Computed values

At the DFT-PBEsol level, a freestanding sheet of Sn3S4Se2 (strained +0.75% along both in-plane axes) (remark: doubtful) shows an electron effective mass m* of 0.35 m₀.